An H atom (neighbours Ga at 1.54 Å (which has 4 O); nearest O at 2.46 and 2.53 Å) at interstitial H (charge -1; as H on metal; nearest metals Ga at 1.5 Å, Zn at 2.3 Å, Ga at 2.5 Å, Ga at 2.9 Å and Zn at 3.0 Å) in amorphous InGaZnO4 was studied in LAK on r²SCAN geometries (remark: such values missed their lab check, which had only other elements; a learned potential made the glass; the structure isn't a minimum in HSE06; usually not the lowest form at this charge), where its electric quadrupole coupling constant C_Q of the ²H nucleus equals 0.082 MHz and its η_Q equals 0.06.